CrIrTe (Cmcm) / r2SCAN+D3(BJ) / volume 19.9 Å³/atom